MnFeNi2 in C2/m, ε_[100] = +1%, uniaxial by MEAM (force field) (remark: not the ground state) → V/N 11.6 Å^3/atom
HfCo2NiSi4 in Pm by PET-OMat-S (machine-learned potential) → V/N 13.2 Å^3/atom
MgY2S4 in P-6m2 by HSE06 → calculated lowest direct band-gap energy E_dir 2.837 eV
MgCdSn2O6 in R3, +0.5% (0001) biaxial strain by PBEsol → strain along the (0001) plane normal -0.444 %
Ba2PbSnO6 in I4/m, at 6 GPa by HSE06@PBE → calculated lowest direct band-gap energy E_dir 1.426 eV
BaSrCd4As4 in P-3m1, at 2 gigapascals by r²SCAN → calculated lowest direct band-gap energy E_dir 0.760 eV
VMo4 in Fmmm by r2SCAN+rVV10 → D(E) averaged from about 0.2 eV below to about 0.2 eV above EF 0.513 states/eV per atom
Y3ScO6 in Cm by MACE-MPA-0 (machine-learned potential) → ΔEf -3.62 eV per atom
ZrHg3 in Pm-3m, in the ZrIr3 lattice by vdW-DF-cx → D(E) averaged from about 0.2 eV below to about 0.2 eV above EF 0.655 states/eV per atom, avg. Fermi velocity vF 4.101 10⁵ m/s
ordered Sn0.5Ge0.5O2 in Pmn21, -3% (010) biaxial strain by SevenNet-0+D3(BJ) (machine-learned potential) → total energy per atom referenced to zero strain 16.51 meV per atom, avg. in-plane stress (+ = tension) -8.060 GPa
ordered Cs0.5Rb0.5Br in P4/mmm, in the CsRbCl2 lattice by PBEsol → effective mass of electrons 0.36 m_e
ordered Zr0.5Hf0.5Si in Pmmm by PBEsol → V/N 17.3 Å^3/atom
GaAlN2 in R-3m, at 3 GPa by PBE → V/N 9.0 Å^3/atom
CaCd2S3 in Cmmm by r²SCAN → D(E) averaged from about 0.2 eV below to about 0.2 eV above EF 0.126 states/eV per atom
10H-ZnS in P63mc, ε_[0001] = +4.5%, uniaxial by PET-MAD-S 1.6 (machine-learned potential) → total energy per atom referenced to zero strain 14.01 meV per atom, uniaxial stress (tension positive) 5.210 GPa
chalcopyrite CuGaTe2, +1.6% (001) biaxial strain by PBE0 → calculated lowest direct band-gap energy E_dir 1.640 eV; vs expt.: unstrained CuGaTe2 (chalcopyrite, I-42d): band gap = 1.24 eV